## TiTaRe4 (F-43m)
SevenNet-0 (machine-learned potential) results
volume: 16.5 Å³/atom

## Ca2PdAu3In2 (P3m1), at 2 GPa
LDA results
volume: 20.2 Å³/atom

## hexagonal FeIr<sub>3</sub> (P6<sub>3</sub>/mmc)
MACE-MPA-0 (machine-learned potential) results
remark: not the ground state
volume: 13.9 Å³/atom

## orthorhombic ZrSeTe (I2<sub>1</sub>2<sub>1</sub>2<sub>1</sub>)
r²SCAN results
volume: 38.0 Å³/atom